tetragonal Fr₂AsIBr₄ (space group #107) was studied in r2SCAN, where its lowest zone-center optical phonon frequency (negative if imaginary) equals 27.01 cm⁻¹, its orientationally averaged electronic relative permittivity ε_r,∞ equals 3.324, its zero-frequency electronic refractive index (directional average) equals 1.823 and its extraordinary minus ordinary refractive index equals -0.127. Within r2SCAN, Pt2Co4AlGa5 (space group I4/mmm) is found to have a lowest zone-center optical phonon frequency (negative if imaginary) of -54.88 cm⁻¹. Within HSE06, cubic ZnAgPdSc (space group #216) is found to have a lowest zone-center optical phonon frequency (negative if imaginary) of 89.48 cm⁻¹. Within PET-OMat-S (machine-learned potential), orthorhombic TiIn₂O₅ (space group #63) is found to have a lowest zone-center optical phonon frequency (negative if imaginary) of 80.52 cm⁻¹, a directionally averaged lattice thermal conductivity κ_L at room temperature of 3.454 W m-1 K-1 and a lattice thermal conductivity (κ_xx + κ_yy + κ_zz)/3 at room temperature with one isotope per element of 3.456 W m-1 K-1. tetragonal BiSn₃Al₂Au₄Sb₂ (space group #121) (on the lattice of Au4In2Sn3BiSb2) was studied in PBEsol, where its lowest zone-center optical phonon frequency (negative if imaginary) equals 33.57 cm⁻¹. tetragonal ordered CuAl₀.₅Ga₀.₅S₂ (space group #82) was studied in PBEsol, where its lowest zone-center optical phonon frequency (negative if imaginary) equals 82.38 cm⁻¹. triclinic HfSnSiGeO₇ (space group #1) (-3.6% uniaxial strain along [001]) was studied in PBEsol, where its lowest zone-center optical phonon frequency (negative if imaginary) equals 65.91 cm⁻¹, its orientationally averaged electronic relative permittivity ε_r,∞ equals 4.345 and its zero-frequency electronic refractive index (directional average) equals 2.085. Within HSEsol, tetragonal Na₃O₄F (space group #139) is found to have a lowest zone-center optical phonon frequency (negative if imaginary) of -83.12 cm⁻¹. Within MACE-MPA-0 (machine-learned potential), tetragonal SnPt₆Mg (space group #123) is found to have a lowest zone-center optical phonon frequency (negative if imaginary) of 68.23 cm⁻¹. rhombohedral ordered In₀.₂Al₀.₈Sb (space group #160) was studied in PBEsol, where its lowest zone-center optical phonon frequency (negative if imaginary) equals 29.66 cm⁻¹. tetragonal Cr₃V₂ (space group #139) (-0.5% biaxial strain in the (110) plane) was studied in PBEsol, where its lowest zone-center optical phonon frequency (negative if imaginary) equals 136.4 cm⁻¹. Within PBEsol, BN (space group F-43m) (+3.6% uniaxial strain along [001]) is found to have a lowest zone-center optical phonon frequency (negative if imaginary) of 1001 cm⁻¹.